First-principles data

Q: What does PBEsol, fully quasi-harmonic give for Mo3Nb (No. 225)?
A: The fully quasi-harmonic average linear thermal expansivity at 300 K using the PBEsol functional is 5.2 10⁻⁶/K.

Task: estimate the PBEsol result for ScB2C2 (Pmc21).
Answer: fully quasi-harmonic average linear thermal expansivity at 300 K using the PBEsol functional 4.8 10⁻⁶/K and PBEsol thermal expansion mode cancellation ratio −α_neg/α_pos at 300 K 0.0 %

Task: estimate the PBEsol result for VLa3Sb5 (No. 193).
Answer: fully quasi-harmonic average linear thermal expansivity at 300 K using the PBEsol functional 14.9 10⁻⁶/K and PBEsol thermal expansion mode cancellation ratio −α_neg/α_pos at 300 K 0.0 %

Q: What does PBEsol, fully quasi-harmonic give for SrAg2Si2 (I4/mmm)?
A: The fully quasi-harmonic average linear thermal expansivity at 300 K using the PBEsol functional is 16.7 10⁻⁶/K.

Task: estimate the PBEsol result for Zn5Ag (No. 65).
Answer: fully quasi-harmonic average linear thermal expansivity at 300 K using the PBEsol functional 33.7 10⁻⁶/K, PBEsol thermal expansion mode cancellation ratio −α_neg/α_pos at 300 K 0.0 % and squared average CLTE at 300 K multiplied by the bulk modulus (DFT-PBEsol) 59.6 J/(m³ K²)

Q: What does PBEsol give for Mn2Fe3B4 (Immm)?
A: The fully quasi-harmonic average linear thermal expansivity at 300 K using the PBEsol functional is 6.4 10⁻⁶/K and the PBEsol thermal expansion mode cancellation ratio −α_neg/α_pos at 300 K is 1 %.

Task: estimate the PBEsol, fully quasi-harmonic result for AlDy2Si2 (No. 71).
Answer: fully quasi-harmonic average linear thermal expansivity at 300 K using the PBEsol functional 10.8 10⁻⁶/K

Q: What does PBEsol, fully quasi-harmonic give for TiHf2N (No. 38)?
A: The fully quasi-harmonic average linear thermal expansivity at 300 K using the PBEsol functional is 5.9 10⁻⁶/K.